DFT results

compound  case  functional  remark  adsorbate-induced VL shift vs. the surface before adsorption [eV]
(101) face of alpha-cristobalite SiO2 carrying 4.9 hydroxyls per square nanometre as single silanols  adsorbed product of the step O-AlMe(OiPr)* → O-AlHMe* + Me2C=O (earlier: AlMe2(OiPr) monomer binds at O-H and loses Me as CH4), areal coverage of 0.61 per square nanometer  r2SCAN on r2SCAN+rVV10 geometries  the product may have lower forms  0.06
Si(100)-(2×1), with one NH2 and one H on each dimer, and every NH2 on the same side of the row  intact adsorbed SiH2I2, coverage 0.85 per nm²  r2SCAN on r2SCAN+rVV10 geometries  at best metastable, as a reacted form is lower  1.21
AlN(10-10) with one NH2 on each surface Al atom and one H on each surface N atom  intact adsorbed AlCl3, areal coverage of 1.08 per square nanometer  r2SCAN on r2SCAN+rVV10 geometries  -  2.17
clean β-Ga2O3(010) slab  reacted SiH2I2 (split into SiH2 (on O) and 2 × I (on Ga)), areal coverage of 0.73 per square nanometer  r2SCAN on r2SCAN+rVV10 geometries  the surface is metastable, as it has a lower form; other products may be lower  -0.13
bare monoclinic HfO2(-111)  intact adsorbed TaCl5, coverage 0.76 per nm²  r2SCAN on r2SCAN+rVV10 geometries  -  0.75
bare Si0.5Ge0.5(100) in the p(2×2) buckled-dimer reconstruction  reacted F2 (split into 2 × F (on Si)), areal coverage of 0.82 per square nanometer  r2SCAN on r2SCAN+rVV10 geometries  one random arrangement of the alloy; other products may be lower  0.36
Ge(111) with a full monolayer of H, one bound to each top Ge atom  adsorbed product of the step Ge-H* + MoO2Cl2 → Ge-MoO2Cl* + HCl, areal coverage of 0.80 per square nanometer  r2SCAN on r2SCAN+rVV10 geometries  the product may have lower forms  0.41
bare rutile TiO2(110)  adsorbed product of the step ZnEt2 → ZnEt* + Et*, coverage 0.87 per nm²  r2SCAN on r2SCAN+rVV10 geometries  the product may have lower forms  -0.63
hydroxylated wurtzite ZnO(0001) with a bridging OH density of 5.6 × 10¹⁴ cm⁻²  reacted iPrOH (split into C3H7O (on Zn) and H (on O)), areal coverage of 0.92 per square nanometer  r2SCAN on r2SCAN+rVV10 geometries  the slab has an unscreened polarization field; other products may be lower  0.91
hydroxylated α-Al2O3 (0001) facet with bridge-bonded OH at a surface concentration of 15.3/nm²  intact adsorbed Ru(EtCp)2, areal coverage of 0.73 per square nanometer  r2SCAN on r2SCAN+rVV10 geometries  -  0.03